At the transition-state theory on rev-vdW-DF2//r2SCAN+rVV10 level, the reaction Hf(NMe2)4 → Hf(NMe2)3* + NMe2* (Hf(NMe2)4 = tetrakis(dimethylamido)hafnium) on bare amorphous HfO2 (1.19 nm² cell, gas at 10 Pa) (remark: this method missed its lab check on sticking probabilities; one patch of a glass that a learned potential made; other bonds change too) shows a log10 of the backward rate constant (s⁻¹) at 250 °C of 2.9 and a log10 of the reaction probability per surface collision at 250 °C of 0.0.